compound; space group; theory; result
K3Ag2Cl6; I4/mmm; r2SCAN+rVV10; "real part of the dielectric function at 633 nm 2.1; imaginary part of the dielectric function at 633 nm 0.58"
SrBi4Cu3O12; Im-3; r²SCAN; "distance between the nearest copper and oxygen atoms 1.95 angstrom; distance between the nearest bismuth and oxygen atoms 2.23 angstrom; distance between the nearest strontium and oxygen atoms 2.89 angstrom"
La2IrGa8; P4/mmm; r²SCAN; "400–700 nm absorption cross section per volume of a sphere in water in the small-particle limit 16 μm²/μm³; 700–1350 nm absorption cross section per volume of a sphere in water in the small-particle limit 4.0 μm²/μm³"
RbP2IO8; C2/m; r²SCAN; "EFG tensor eigenvalue Vzz for Rb -4.18 ×10²¹ V/m²; asymmetry parameter of the electric field gradient at Rb 0.22; size of the Rb NMR quadrupolar coupling CQ 13.5 MHz; highest ν_NQR(Rb) 6.80 MHz; EFG tensor eigenvalue Vzz for P -5.47 ×10²¹ V/m²; asymmetry parameter of the electric field gradient at P 0.11"
Cu8ZnGe2; Immm; r²SCAN; enthalpy of formation 0.0 eV atom⁻¹
Hf2Al3Ge3; P-4m2; r²SCAN; D(EF) 0.40 per eV per atom
FrCrF6; C2/m; r2SCAN+U shifted to the HSE06 gap; "index of refraction along b at a wavelength of 589 nm 1.67; n (λ = 589 nm, E at 6° to c) 1.68; refractive index at 589 nm nearly normal to the bc plane 1.71"
Na2BaAs4; C2/c; r2SCAN+rVV10; "per-atom electron population of the occupied Ba(5p) states 6.0; VBM-referenced center of mass of the occupied Ba 5p partial DOS -14.13 eV; per-atom electron population of the occupied As(4s) states 1.7; VBM-referenced center of mass of the occupied As 4s partial DOS -10.81 eV; per-atom electron population of the occupied As(4p) states 3.9; VBM-referenced center of mass of the occupied As 4p partial DOS -2.95 eV"